DFT results

## ordered K₀.₅Na₁.₅TeO₃ (P-3)
DFT-r2SCAN results
remark: doubtful: the cell and its end members may not have kept one structure
enthalpy of mixing ΔH_mix from the P-3 end members K₂TeO₃ and Na₂TeO₃: 29.92 meV per atom